Compound & Symmetry & Theory & Remark & Top optical phonon [cm⁻¹] \\
\hline
bismuth scandium oxide BiScO4 & P2/c & DFT (r2SCAN) & without LO-TO splitting & 674 \\